Simulation summary

hydroxylated (101) face of α-cristobalite SiO2 with 4.9 OH nm⁻² present as single silanols, band of the Mo-Cl stretch of Cl bonded to Mo (mixed with the Mo-S stretch of SH bonded to Mo; one mode per cell) at the reacting site after the step O-MoOCl3* + H2S → O-MoOCl2(SH)* + HCl (earlier: MoOCl4 binds at O-H and loses Cl as HCl), 1.6 nm² cell by rev-vdW-DF2 (remark: the product may have lower forms) => mean internuclear distance r of the bonds taking part in the stretch 2.344 Å
wurtzite-structure GaN containing 8.33 at.% strontium and 8.33 at.% hafnium relative to total cations, stress-free, one quasi-random Ga40Sr4Hf4N48 cell by r²SCAN (remark: not checked against measurements) => open-circuit longitudinal sound velocity along the c axis 6.87 km s⁻¹
Mo [Im-3m], H_i–S_Mo defect pair, 108-site supercell by r²SCAN (remark: not checked against measurements; only an order of magnitude, with no vibrational entropy) => log10 of the equilibrium association constant K = [XY]/([X][Y]) in dilute solution at 100 °C (pair and free-solute concentrations per host atom) 6.1, log10 of the equilibrium association constant K = [XY]/([X][Y]) in dilute solution at 400 °C (pair and free-solute concentrations per host atom) 3.3
HfZrO4 (hafnium zirconium oxide) [Pc], F–Y complex (F_O–Y_Hf), polar orthorhombic phase, Hf and Zr in alternate (001) planes, charge +1, spin 1/2, on the O site with 2 Hf and 1 Zr at a mean 2.11 Å, about C1 symmetry, nucleus: Zr with 7 O at 2.09 to 2.26 Å, 2.12 Å from the atom with the most spin by r²SCAN on HSE06 geometries (remark: a lower, rearranged state exists; the isotropic part is numerically unsure by about 3 MHz; the isotropic part lacks core polarization; in a test radical the isotropic part was over 25% off the all-electron value) => isotropic component of the ⁹¹Zr hyperfine tensor 9.84 MHz
the fcc Rh(111) / about 10 Å of melt-quenched W2N / fcc Rh(111) junction, the lowest in energy of 3 small samples, listed from the bottom up, close-packed rows parallel, the two leads aligned by r²SCAN (remark: this method missed its lab check; a learned potential made the glass; it has moments that may be an artifact) => rigid W_sep at the weakest rigid cut 3.72 J/m², relaxed W_sep, weakest rigid-cut plane 3.60 J/m², rigid-cut work of separation, lower Rh/W2N 5.69 J/m², rigid W_sep at the W2N/upper Rh interface 5.93 J/m²
an extra W atom in amorphous SiO2, charge 0, mean over cells' lowest sites by r²SCAN (remark: this method missed its lab check; a learned potential made the glass) => distance from W to its nearest neighbor 1.81 Å
4H-SiC, antisite C on the Si sublattice adjacent to vanadium at the Si position, 4H polytype, charge 0, spin 1/2, on the quasi-cubic site of Si and the quasi-cubic site of Si, about C1 symmetry, nucleus: C with 3 Si at 1.87 to 1.88 Å and 1 V at 1.99 Å, 1.99 Å from the atom with the most spin by r²SCAN on HSE06 geometries (remark: in a test radical the isotropic part was over 25% off the all-electron value) => isotropic ¹³C hyperfine coupling constant -15.9 MHz, ¹³C anisotropic hyperfine parameter b (A∥ = a + 2b) 1.09 MHz
wurtzite AlN, Fe at the Al position, charge 0, spin 5/2, about C3v symmetry, nucleus: Al with 4 N at 1.89 to 1.90 Å, 4.97 Å from the atom with the most spin by r²SCAN on HSE06 geometries (remark: the isotropic part lacks core polarization) => ²⁷Al Fermi contact coupling A_iso 0.43 MHz, ²⁷Al anisotropic hyperfine constant b (A∥ = a + 2b) 0.20 MHz
transition state of the gas-phase ligand metathesis of WH3(O)Cl with SiH4 yielding WH4(O) and SiH3Cl, singlet path by ωB97X-D3(BJ) => imag. freq. (abs. value) 300 cm⁻¹, tungsten–silicon interatomic distance for the additional bond joining the reactants 3.03 Å, MBO(W–Si) for the additional bond between reactants 1 and 2 0.21, q_Hirshfeld (first reactant fragment) -0.05 e
non-crystalline In-Ga oxide of metal composition In:Ga = 1:5, Ga atom (neighbours O at 1.78, 1.82, 1.89 and 1.94 Å; nearest metal Ga at 2.66 Å; 3.71 Å from the defect) at an O vacancy (charge +2; the missing O was bonded to 2 In and 2 Ga; nearest metals Ga at 1.7 Å, Ga at 2.2 Å, In at 2.5 Å, In at 2.9 Å and Ga at 3.1 Å) by HSE06 on r²SCAN geometries (remark: such values missed their lab check; a learned potential made the glass; includes a lasting rearrangement of the glass) => gallium-71 quadrupolar coupling C_Q -26.5 MHz, quadrupole asymmetry parameter η 0.84
amorphous Si3N4 with 4.3 NH2 and 4.3 NH per nm², band of the Si-N stretch of NH2 bonded to Si (mixed with the motion of the slab's own bonds; the higher in wavenumber of 2 such; 4 modes per cell) at the reacting site before the step N-H* + SiMe3(NMe2) → N-SiMe3* + HNMe2, 1.2 nm² cell by PBEsol (remark: such values missed their lab check in r2SCAN+rVV10; one small patch, and a learned potential made the glass) => mean harmonic wavenumber weighted by IR intensity 863 cm⁻¹
HCOO* dissociation to HCO* + O* at the (100) surface of iridium by harmonic transition-state theory on rev-vdW-DF2 (remark: this method missed its lab check on barriers) => log10 kf(200 °C) in s⁻¹ 5.3, log10 kf(300 °C) in s⁻¹ 6.5, log10 kf(400 °C) in s⁻¹ 7.3, log10 kb (s⁻¹ per site, unit coverages) at 300 °C 7.2